Within PBE, Ni$_2$SrAs$_2$ (P4/nmm) is found to have a ΔH$_f$ of -0.63 eV/atom.

Within optB88-vdW, NbYAs$_2$Cl$_2$ (P-6m2) is found to have a ΔH$_f$ of -0.67 eV/atom.

Within PBE, SnInCu$_6$ (P4/mmm) is found to have a ΔH$_f$ of 0.03 eV/atom.

Within LDA, MgCaAl4O8 (F-43m) (remark: doubtful: it includes the strain energy of another functional's geometry) is found to have a ΔH$_f$ of -3.28 eV/atom.

As measured, GaTe (C2/m) has a formation enthalpy of -0.40421 eV/atom (298 K, calorimetry). h-GaTe was studied in LDA, where its ΔH$_f$ equals -0.29 eV/atom.

FeMn$_3$Si$_4$ (R3) was studied in PBE, where its ΔH$_f$ equals -0.48 eV/atom.

MoTaS$_2$Se$_2$ (P3m1) was studied in PBE+D3(BJ), where its ΔH$_f$ equals -0.91 eV/atom.

NbTaK$_2$O$_6$ (R3m) was studied in PBEsol (remark: doubtful: it includes the strain energy of another functional's geometry), where its ΔH$_f$ equals -2.78 eV/atom.